Computed values

[r2SCAN] La₃Au₄InSn₂ (P3m1): density = 9.76 g/cm³, energy above competing phases = 30 meV/atom, cohesive energy = 4.29 eV/atom, states at Fermi level = 0.22 per eV per atom
[r2SCAN+U] Na₂Fe₂MoO₅ (C2): energy of formation = -1.78 eV per atom
[r2SCAN+rVV10] CsLi2Br3 (Cmcm): calculated least direct gap = 5.27 eV
[r2SCAN] BaMnP2 (Imm2): density = 4.53 g/cm³, energy above competing phases = 85 meV/atom, cohesive energy = 3.96 eV/atom, states at Fermi level = 0.07 per eV per atom
[r2SCAN] Sr4HgO5 (C2): net moment = 0.00 μB per atom
[r2SCAN+rVV10] AgSrScTe3 (Cmcm): shear modulus = 20 GPa, Young's modulus = 52 GPa
[r2SCAN+U] RbCo(SO4)2 (P-1): energy of formation = -1.64 eV per atom
[r2SCAN] ThUC₄ (P4/mmm): density = 9.87 g/cm³, energy above competing phases = 75 meV/atom, cohesive energy = 7.23 eV/atom, states at Fermi level = 0.66 per eV per atom
[r2SCAN] TaWC₂ (R3m): volume = 10.7 Å³ per atom
[r2SCAN] PdPb₇Bi₂ (I-4): density = 10.61 g/cm³, energy above competing phases = 23 meV/atom, cohesive energy = 2.89 eV/atom, states at Fermi level = 0.40 per eV per atom
[r2SCAN] CoGa₂Ge (P4₂/mnm): energy of formation = 0.01 eV per atom
[r2SCAN+rVV10] LiAlSiSe₄ (I-4): net moment = 0.00 μB per atom
[r2SCAN] MgNiSi (P4₁22), nonmagnetic calculation: energy of formation = -0.41 eV per atom
[r2SCAN+rVV10] Tl₃NbO₄ (R3m): density = 7.83 g/cm³, energy above competing phases = 83 meV/atom, cohesive energy = 4.80 eV/atom
[PET-OMat, harmonic, on a structure that the potential relaxed and DFT didn't] Li₇CuFe₂O₁₀ (C2): lowest optical phonon at Γ (negative if imaginary) by a learned potential = 78 cm⁻¹, highest phonon at Γ without the LO shift by a learned potential = 554 cm⁻¹, lowest phonon among the waves that double the cell (negative if imaginary) by a learned potential = 55 cm⁻¹, most imaginary phonon (negative, or 0 if there is none) by a learned potential = 0 cm⁻¹, top of the phonon spectrum by a learned potential = 563 cm⁻¹, mean phonon frequency by a learned potential = 343 cm⁻¹
[r2SCAN+U] Fe₂O₃(OH) (C2/m): energy of formation = -1.34 eV per atom